Computed values

Compound & Case & Method & Remark & Log10 of the rate of crossing the barrier in s⁻¹ (from the gas at 1 Torr, per free site, 400 °C) & Log10 of the rate of crossing the barrier in s⁻¹ (from the gas at 1 Torr, per free site, 600 °C) & Log10 of the rate of crossing the barrier in s⁻¹ (from the gas at 1 Torr, per free site, 800 °C) & Log10 of the rate of crossing the barrier in s⁻¹ (from the gas at 1 Torr, per free site, 1000 °C) & Log10 of the rate constant of crossing the barrier in s⁻¹ (from the adsorbed state, 400 °C) & Log10 of the rate constant of crossing the barrier in s⁻¹ (from the adsorbed state, 600 °C) \\
\hline
otherwise H-passivated Si(001)-2×1 surface & reaction Si2H6(g) → SiH3* + SiH3* (dissociative adsorption) at neighbouring atoms of two dimers in one row (bare Ge and bare Ge), surface cell area 2.36 nm² & transition-state theory on rev-vdW-DF2//r²SCAN+rVV10 & r2SCAN+rVV10 missed its lab check on barriers & 2.6 & 2.4 & 2.3 & 2.3 & 9.6 & 10.0 \\